Q: What does ωB97X-D3(BJ) give for gaseous MgCl(OH) (name: chloro(hydroxo)magnesium)?
A: The Hirshfeld charge on Mg is 0.74 e, the Hirshfeld charge on Cl is -0.36 e and the net Hirshfeld charge of the hydroxide ligand is -0.38 e.

Q: What does ωB97X-D3(BJ) give for gaseous Mg(OAc)⁺ (singlet, cation of: (acetato)magnesium)?
A: The Hirshfeld charge on Mg is 1.18 e and the Hirshfeld charge on the acetato ligand is -0.18 e.